Calculated properties

MnC3Se in P-3m1 was studied in r²SCAN+rVV10, where its maximum local magnetic moment equals 4.20 μB, its magnetization equals 0.00 T, its absolute spin polarisation at the Fermi level equals 0.0 % and its energy by which FM order is favored over the best competing order equals -246 meV per magnetic atom.

Within r²SCAN+rVV10, monoclinic Ba2CuPdO4 in C2/m is found to have a V/N of 16.5 A^3/atom.

MnHfF6 in Fm-3m was studied in r²SCAN+U, where its ρ_calc equals 4.15 g/cm3 and its energy above the convex hull of competing phases equals 0 meV/atom. Experiment gives it a density of 4.25 g/cm³ (X-ray density, X-ray powder diffraction).

CaZr2CN2 in P-3m1 was studied in DFT (r2SCAN), where its calculated band gap Eg equals 0.00 eV.

Within rev-vdW-DF2, orthorhombic lithium perchlorate (LiClO4) in Cmcm is found to have a magnetic moment per atom of 0.00 μB/atom.

Within r²SCAN+rVV10, tetragonal K2Tl8Se5 in I422 is found to have a formation energy from the elements of -0.61 eV/atom.

Within r²SCAN+D4, rhombohedral yttrium oxide chloride (YOCl) in R-3m (orbitals: Cl O Y) is found to have a calculated smallest direct bandgap minus fundamental bandgap of an isolated layer of 0.34 eV, a monolayer ionization potential of 8.32 eV, a vacuum level difference across the freestanding monolayer of 0.00 eV, a calculated bandgap difference ΔEg (isolated layer minus bulk crystal) of 0.09 eV and an areal magnetization of an isolated monolayer of 0 μB per nm².

Cr2V2O7 in P-1 was studied in r²SCAN+U, where its ρ_calc equals 4.82 g/cm3 and its energy above the convex hull of competing phases equals 7 meV/atom.